Formula & Case & Functional & Remark & Result \\
\hline
SiOCH model surface of methylated a-SiO$_{2}$ (2.8 Si-CH$_{3}$/nm², 1.4 OH/nm²) & reaction O-H* + Ru(tmm)(CO)3 → O-Ru(CO)3(tmm·H)* (Ru(tmm)(CO)3 = tricarbonyl(trimethylenemethane)ruthenium) at a full inhibitor layer of bis(dimethylamino)dimethylsilane (bound by SiMe2(NMe2)2 + H* → SiC4H12N* + C2H7N; 0.7 per nm²), 1.45 nm² surface unit cell & ωB97M-V//r2SCAN+rVV10 & not checked against measurements; one patch of a glass that a learned potential made; the slab may have a lower form & transition-state energy (relative to the separated reactants) 1.39 eV; activation barrier (from the adsorbed state) 2.01 eV; shift of the transition-state energy by the inhibitor (inhibited less uninhibited surface, each at its best site) 0.76 eV; reaction energy (from the separated reactants to the adsorbed products) 0.24 eV \\
clean W(110) & reaction HfCp(NMe2)3 → C11H22HfN3* + H* (by C-H scission; HfCp(NMe2)3 = (cyclopentadienyl)tris(dimethylamido)hafnium) at a full inhibitor layer of butyl(dimethylamino)dimethylsilane (bound by SiMe2(nBu)(NMe2) → SiC8H20N* + ½ H2; 2.0 per nm²), less one molecule per cell,, 1.48 nm² surface unit cell & rev-vdW-DF2//r2SCAN+rVV10 & not checked against measurements; the top may be a constrained point on the way into the layer & transition-state energy (relative to the separated reactants) -0.55 eV; shift of the transition-state energy by the inhibitor (inhibited less uninhibited surface, each at its best site) 2.12 eV \\
clean Ru(0001) & reaction AlMe2(OiPr) → AlMe(OiPr)* + Me* (AlMe2(OiPr) = isopropoxodimethylaluminium) at a full inhibitor layer of (dimethylamino)trimethylsilane (bound by SiMe3(NMe2) → SiC5H14N* + ½ H2; 1.9 per nm²), 1.57 nm² surface unit cell & r2SCAN+rVV10 & not checked against measurements; the inhibitors move aside, over an unknown barrier; the top may be a constrained point on the way into the layer & transition-state energy (relative to the separated reactants) 0.05 eV \\
a-Si$_{3}$N$_{4}$ surface bearing 4.3 NH$_{2}$ groups and 4.3 NH groups per nm² & reaction Mo(CO)6 → Mo(CO)5* + CO at a full inhibitor layer of trichloro(propyl)silane (bound by Si(nPr)Cl3 + H* → SiC3H7Cl2* + HCl; 2.6 per nm²), less one molecule per cell,, 1.16 nm² surface unit cell & HSE06-D3(BJ)//r2SCAN+rVV10 & not checked against measurements; its edge-sharing tetrahedra may be unusually reactive; one patch of a glass that a learned potential made; the slab has a lower form & transition-state energy (relative to the separated reactants) 1.33 eV; activation barrier (from the adsorbed state) 1.91 eV; shift of the transition-state energy by the inhibitor (inhibited less uninhibited surface, each at its best site) 0.85 eV; reaction energy (from the separated reactants to the adsorbed products) 0.67 eV; reaction energy (from the separated reactants to the separated products) 0.81 eV \\
amorphous Al2O3 with 7.2 OH per nm² & reaction OH* + BuCCH → C6H9* + H2O (BuCCH = 1-hexyne), 1.11 nm² cell & HSE06-D3(BJ)//r2SCAN+rVV10 & r2SCAN+rVV10 missed its lab check on barriers; one patch of a glass that a learned potential made; the slab has a lower form & transition-state energy (relative to the separated reactants) 0.29 eV \\
amorphous HfO$_{2}$ surface with an OH density of 6.7 nm⁻² & reaction O-H* + HfCp(NMe2)3 → O-Hf(C5H5)(NMe2)2* + HNMe2 (HfCp(NMe2)3 = (cyclopentadienyl)tris(dimethylamido)hafnium) at a full inhibitor layer of butyltrihydroxysilane (bound by Si(nBu)(OH)3 + OH* → SiC4H11O3* + H2O; 4.2 per nm²), less one molecule per cell,, 1.19 nm² surface unit cell & rev-vdW-DF2//r2SCAN+rVV10 & not checked against measurements; a lower path may exist; from a constrained structure, not a true saddle; one patch of a glass that a learned potential made; the reference layer relaxed to a lower form & transition-state energy (relative to the separated reactants) 3.87 eV; activation barrier (from the adsorbed state) 4.64 eV; shift of the transition-state energy by the inhibitor (inhibited less uninhibited surface, each at its best site) 5.27 eV \\
clean Cu(111) & reaction MoO2Cl2 → MoO2Cl* + Cl* at a full inhibitor layer of acetic acid (bound by AcOH → C2H3O2* + ½ H2; 6.7 per nm²), 1.48 nm² surface unit cell & optB88-vdW//r2SCAN+rVV10 & not checked against measurements; from a constrained structure, not a true saddle; the inhibitors move aside, over an unknown barrier; the top may be a constrained point on the way into the layer & transition-state energy (relative to the separated reactants) 0.02 eV; shift of the transition-state energy by the inhibitor (inhibited less uninhibited surface, each at its best site) 0.81 eV \\